Computed values

## Lu₃TlN (space group No. 221)
r2SCAN results
plasma frequency: 3.35 eV
root mean square (RMS) electron velocity on the Fermi surface: 4.93 ×10⁵ m/s
interconnect figure of merit ρλ: 21.6 ×10⁻¹⁶ Ω m²

## YPd6Sb (space group P4/mmm)
r2SCAN results
calculated energy gap including spin-orbit interaction: 0.00 eV

## Sc2MgCo5B2 (space group P4/mbm)
r2SCAN results
bulk resistivity times mean free path along the axis where the product is largest: 40.9 ×10⁻¹⁶ Ω m²
charge-current spin polarization P<sub>j</sub>: 5 %

## AuInSn (space group #2)
r2SCAN results
ε<sub>2</sub>^inter(0.5 eV): 61
ε<sub>2</sub>^inter(0.75 eV): 60
ε<sub>2</sub>^inter(1 eV): 65
ε<sub>2</sub>^inter(1.25 eV): 53
ε<sub>2</sub>^inter(1.5 eV): 39
ε<sub>2</sub>^inter(2 eV): 29

## Rb<sub>2</sub>Pb<sub>2</sub>Te<sub>2</sub>Se (space group #12)
r²SCAN+rVV10 results
average volume of rubidium atoms by Bader partitioning: 31.1 Å3
average volume of lead atoms by Bader partitioning: 34.9 Å3
average volume of tellurium atoms by Bader partitioning: 54.1 Å3
average volume of selenium atoms by Bader partitioning: 44.5 Å3

## Cs<sub>2</sub>PuI<sub>2</sub>Cl<sub>4</sub> (space group #12)
r²SCAN+U results
cell volume per atom: 39.6 Å^3/atom

## Sc<sub>2</sub>CO (space group #166)
r2SCAN results
partial DOS of Sc 3d states at E<sub>F</sub> per eV and Sc atom: 0.022
partial DOS of C 2p states at E<sub>F</sub> per eV and C atom: 0.034
partial DOS of O 2p states at E<sub>F</sub> per eV and O atom: 0.007

## SrGaMoO<sub>5</sub> (space group #15)
HSE06 results
calculated minimum direct band gap: 1.62 eV